First-principles data

Q: What does RPBE//rev-vdW-DF2 give for the reaction Al(CH3)3Br* + MoO2Br* → Al(CH3)2Br* + MoO2(CH3)Br* on Mo(111) (remark: close to its periodic image, so may depend on the cell's size; only an estimate, as no saddle converged; further bonds break past the saddle)?
A: The transition-state energy relative to the separately adsorbed reactants is 0.73 eV.

Q: What does transition-state theory with Eckart tunneling on PW6B95-D3(BJ)//ωB97X-D3(BJ) give for the gas-phase formation of Si$_{2}$H$_{6}$ and HI from SiH$_{3}$I and SiH$_{4}$ by silylation (remark: not checked against measurements)?
A: The log10 k at 100 °C (high-pressure limit, k in cm³ molecule⁻¹ s⁻¹) is -41.0, the log10 k at 200 °C (high-pressure limit, k in cm³ molecule⁻¹ s⁻¹) is -34.8, the log10 k at 300 °C (high-pressure limit, k in cm³ molecule⁻¹ s⁻¹) is -30.8 and the log10 k at 400 °C (high-pressure limit, k in cm³ molecule⁻¹ s⁻¹) is -27.9.

Q: What does r2SCAN+rVV10 give for a short-circuited Pt(001)/PbTiO$_{3}$(001)/Pt(001) capacitor with a tetragonal P4mm film (16 cation planes thick, ending in TiO2 below and PbO above, fcc Pt strained to fit the film, abrupt single-domain model, polarized toward the top interface, at the interface that the polarization points away from) (remark: not checked against measurements)?
A: The areal number density of film O to electrode Pt contacts is 13.3 per nm², the shortest O(film)–Pt(electrode) distance is 2.05 Å, the average length of interfacial contacts between O atoms of the film and Pt atoms of the electrode is 2.06 Å, the areal number density of film Ti to electrode Pt contacts is 26.6 per nm², the shortest Ti(film)–Pt(electrode) distance is 3.05 Å and the average length of interfacial contacts between Ti atoms of the film and Pt atoms of the electrode is 3.06 Å.

Q: What does HSE06 on r2SCAN+rVV10 geometries give for wurtzite AlN with B on 4.17% of the cation sites ((0001) film at 0% biaxial strain, one quasi-random Al46B2N48 cell, uniform polarization reversal through the layered hexagonal structure) (remark: not checked against measurements)?
A: The ΔE$_{sw}$ (switching barrier) is 422.1 meV per formula unit.